DFT results

InGaZnO$_{4}$ (amorphous), O atom (bonded to 1 In and 3 Zn; 2.84 Å from the defect) at interstitial H (charge -1; as a hydroxyl; nearest metals Zn at 2.5 Å, Ga at 2.7 Å, Zn at 2.7 Å, In at 2.8 Å and Zn at 2.8 Å) by LAK on r²SCAN geometries (remark: such values missed their lab check; a learned potential made the glass; metals trap two of the electrons, and in HSE06 such forms are almost never as stable as charge +1; includes a lasting rearrangement of the glass) => quadrupole coupling C_Q of ¹⁷O 1.07 MHz